Computed values

- trigonal Au2Bi2Sn in P3m1: PBEsol+D3 calculated band gap E_g 0.0 eV